Simulation summary

Calculations on In substituting for Cu at the (211) twin boundary in θ-CuAl2 (one solute atom per 0.74 nm²) with RPBE (remark: not checked against measurements; a lower, rearranged form isn't counted) yield a minimum segregation energy over all sites, relative to a substitutional site in bulk CuAl2 (negative if bound) of -0.34 eV.
With r²SCAN, we obtain for Zn substituting for Cu at the coincidence interface of Al-terminated θ-CuAl2(001) with TiN(001) (one solute atom per 0.72 nm², matched at 1:4 surface cells, rotated by 0°, TiN strained by 0.3% and 0.3%) (remark: not checked against measurements; an idealized interface, with no sites tried inside the TiN) a minimum segregation energy over all sites, relative to a substitutional site in bulk CuAl2 (negative if bound) of 0.19 eV.
Calculations on Zr_Cu at the θ-CuAl2(001) (Al-terminated)/bilayer-graphene coincidence interface (1 solute per 1.08 nm², 3:20 surface-cell coincidence, twist 15°, graphene strain 3.5% and -0.4%) with RPBE+D4 (remark: not checked against measurements; an idealized interface, with no sites tried inside the graphene; a lower, rearranged form isn't counted; its dispersion energy is unsure; its electronic state is unsure) yield a minimum segregation energy over all sites, relative to a substitutional site in bulk CuAl2 (negative if bound) of -1.64 eV.